Simulation summary

- rhombohedral Rb<sub>2</sub>YTe<sub>3</sub>O<sub>12</sub> in R-3m: DFT-r2SCAN Y 4d PDOS at E<sub>F</sub> (states/eV/Y atom) 0.078, Te 5s PDOS at E<sub>F</sub> (states/eV/Te atom) 0.001, Te 5p PDOS at E<sub>F</sub> (states/eV/Te atom) 0.005, O 2p PDOS at E<sub>F</sub> (states/eV/O atom) 0.48
- monoclinic KInP in C2/m: r2SCAN+rVV10 minimum In–P interatomic distance 2.63 Å, minimum K–P interatomic distance 3.24 Å